DFT results

1. ordered Ta₀.₄Nb₀.₆Ru [P2/m], neutral Ta antisite on the Ru site (next to 4 Nb, 6 Ru and 4 Ta), relative to the pure elements, supercell of 30 atoms: r²SCAN formation energy 1.59 eV